formula, system, method, remark, result
interfacial diffusion of C along the Ti-terminated Cu(111)–TiN(111) coincidence boundary, "matched at 4:3 surface cells, rotated by 30°, TiN strained by -2.4% and -2.4%", RPBE, the same calculation in r2SCAN missed its lab check; an idealized interface, E_segr vs the solute in its ground-state site in bulk Cu (<0 = bound) -2.19 eV
tantalum at the Σ13 (320) symmetric tilt boundary about the [001] axis in fcc copper, 1.45 solute atoms per nm², r2SCAN meta-GGA, this method missed its lab check, energy change on moving the solute from its most stable bulk Cu site to the most stable segregation site (negative if bound) -0.80 eV
silver diffusion along the CSL heterointerface of Cu(111) and β-phase Si₃N₄(0001), "matched at 9:1 surface cells, rotated by 0°, Si3N4 strained by -0.3% and -0.3%", RPBE, the same calculation in r2SCAN missed its lab check; an idealized interface, E_segr vs the solute in its ground-state site in bulk Cu (<0 = bound) -0.25 eV